{"formula": "cubic YIn3O6 (yttrium indium oxide)", "sg": "Ia-3", "xc": "the study of doping limits (r²SCAN, against HSE06's band edges)", "p-type doping limit above the valence-band top [eV]": 1.02, "n-type doping limit below the conduction-band bottom [eV]": -1.42}
{"formula": "orthorhombic Cs2TiTeS2", "sg": "Cmcm", "xc": "the study of doping limits (r²SCAN, against HSE06's band edges)", "p-type doping limit above the valence-band top [eV]": 0.40, "n-type doping limit below the conduction-band bottom [eV]": -0.77}